formula & space group & theory & remark & formation energy [eV/atom] \\
\hline
SnCdPb$_2$Te$_4$ & Cccm & BEEF-vdW & doubtful: it includes the strain energy of another functional's geometry & -0.3 \\